First-principles data

r2SCAN+rVV10 gives BaSiP2 (I-42d) a nearest neighbours (Si–P) of 2.26 Å and a nearest neighbours (Ba–P) of 3.22 Å.
r²SCAN gives Rb₂La₂CeO₆ (C2/m) a nearest neighbours (Ce–O) of 2.23 Å, a nearest neighbours (La–O) of 2.40 Å and a nearest neighbours (Rb–O) of 2.98 Å.
r²SCAN predicts that LaPt₄Ga₆ (P6̄m2) has a nearest neighbours (Pt–Ga) of 2.55 Å and a nearest neighbours (La–Ga) of 3.24 Å.
r2SCAN+rVV10 gives Cs₃TeSe (P6̄) a nearest neighbours (Se–Se) of 2.41 Å, a nearest neighbours (Cs–Se) of 3.56 Å and a nearest neighbours (Cs–Te) of 3.81 Å.